First-principles data

Formula & Space group & System & Theory & Remark & Result \\
\hline
BiSbTe$_{3}$ & P2/m & Cl interstitial defect (Cl$_\text{i}$), ordered alloy, chemical potentials referenced to the elemental phases & rev-vdW-DF2 with HSE06 band edges & an unsure finite-size correction; a lower state may be missing; not converged with the cell's size; not checked against measurements & ΔH$_{f}$ (E$_{F}$ = E$_{VBM}$ + E$_{g}$/2) 0.18 eV; ground-state defect charge for E$_{F}$ − E$_{V}$ = E$_{g}$/2 -1 e \\
Si & - & Cr–In defect pair (Cr$_\text{i}$–In$_\text{Si}$), charge 0, spin 5/2, about C3v symmetry, nucleus: Cr with 9 Si at 2.50 to 2.81 Å and 1 In at 2.64 Å, part of the defect and with the most spin & PBEsol on HSE06 geometries & transition-metal guests' couplings missed their lab check; the orbital term is left out, and may be large & Fermi contact hyperfine coupling of ⁵³Cr 13.0 MHz; axial part (A∥ − A$_{iso}$)/2 of the ⁵³Cr hyperfine tensor 0.06 MHz \\